LaPdAuSn2 (P21/m, no. 11) by DFT-r2SCAN => real permittivity ε′ at 633 nm -2.9, Im(ε) at 633 nm 18
Ca2Rh4PtB4 (Fmmm, no. 69) by DFT-r2SCAN => real permittivity ε′ at 633 nm -4.0, Im(ε) at 633 nm 20
Sc5ZrPt4 (P4/mmm, no. 123) by DFT-r2SCAN => real permittivity ε′ at 633 nm -9.1, Im(ε) at 633 nm 11
MgZnAl4 (Cmc21) by DFT-r2SCAN => real permittivity ε′ at 633 nm -40, Im(ε) at 633 nm 30
NbPd6Bi (P4/mmm, no. 123) by DFT-r2SCAN => real permittivity ε′ at 633 nm 3.0, Im(ε) at 633 nm 32
Sc4Ni3C5 (C2/m) by DFT-r2SCAN => real permittivity ε′ at 633 nm 0.57, Im(ε) at 633 nm 12
Sr4PtN (C2/c, no. 15) by DFT-r2SCAN => real permittivity ε′ at 633 nm 0.50, Im(ε) at 633 nm 6.0
MgNi2Ga3 (Cmcm, no. 63) by DFT-r2SCAN => real permittivity ε′ at 633 nm -4.7, Im(ε) at 633 nm 14
Zr2MoPd (P4/mmm, no. 123) by DFT-r2SCAN => real permittivity ε′ at 633 nm 2.4, Im(ε) at 633 nm 25
Sr3Ge3Si (C2/m, no. 12) by DFT-r2SCAN => real permittivity ε′ at 633 nm 8.2, Im(ε) at 633 nm 13
Pd8Bi2As (C2/m, no. 12) by DFT-r2SCAN => real permittivity ε′ at 633 nm -4.6, Im(ε) at 633 nm 20
ScMgSn2 (I4/mmm) by DFT-r2SCAN => real permittivity ε′ at 633 nm -3.5, Im(ε) at 633 nm 32
Y4Ni3Au (Pmm2, no. 25) by DFT-r2SCAN => real permittivity ε′ at 633 nm -3.4, Im(ε) at 633 nm 18
Ag5Se2F2 (C2/m) by DFT-r2SCAN => real permittivity ε′ at 633 nm 5.6, Im(ε) at 633 nm 2.5
Y2HfIr2In3 (Amm2, no. 38) by DFT-r2SCAN => real permittivity ε′ at 633 nm -2.5, Im(ε) at 633 nm 20
ScB9N (R-3m) by DFT-r2SCAN => real permittivity ε′ at 633 nm 5.0, Im(ε) at 633 nm 2.3